First-principles data

Crystal  Symmetry  System  Functional  Formation enthalpy [eV]
tetragonal YZnRhGe2 (yttrium zinc rhodium germanide)  I-4m2  neutral Rh-site vacancy (V_Rh), 25-atom supercell, referenced to the pure elements  r2SCAN+D3(BJ)-ATM  1.4